DFT results

HISS predicts that interstitial O in amorphous In-Zn oxide (In:Zn = 1:1) (at a site where it rests at charge 0 as a peroxide ion, with O bonded to Zn at 2.04 Å, In at 2.19 Å, In at 2.21 Å, and O bonded to Zn at 2.16 Å, In at 2.23 Å) (remark: a learned potential made the glass; not checked against measurements, and a related check on crystals missed; a single hole may be bound too weakly; one site in one model) has an effective electron correlation energy (U) of -0.16 eV.